DFT results

Within LC-ωPBE-D3(BJ)/SMD//B3LYP-D4 with no outer waters, C3H4N2 binding to [Rh(H2O)6]³⁺ in water (giving [Rh(C3H4N2)(H2O)5]³⁺ + H2O) (ligand, in any protonation state: imidazole) (remark: the same calculation in ωB97M-V/SMD missed its lab check; the method's mean absolute error on like measurements is 10.4 log units) is found to have a log10 of the complex formation constant at 25 °C of 15.1.